DFT results

With optB88-vdW//rev-vdW-DF2, we obtain for the dissociation of adsorbed N2H4 into adsorbed NH2NH and H on Ru(10-15) with 1.8 preadsorbed Cp ligands per nm² (1.69 nm² cell) (remark: the same calculation in rev-vdW-DF2 missed its lab check on clean surfaces' barriers; the clean surface's cell may differ in width) a transition-state energy relative to that on the clean surface, both referenced to the gas phase of 0.26 eV.

Calculations on bond scission in CH3OH* to give CH3* and OH* on Mo(110) with a pre-existing (CH3)3CN adlayer of density 2.9 nm⁻² (1.75 nm² cell) with optB88-vdW//rev-vdW-DF2 (remark: the same calculation in rev-vdW-DF2 missed its lab check on clean surfaces' barriers; a structure isn't fully relaxed; a lower path, on which other bonds change too, may exist; the clean surface's cell may differ in width) yield a transition-state energy relative to that on the clean surface, both referenced to the gas phase of 0.43 eV.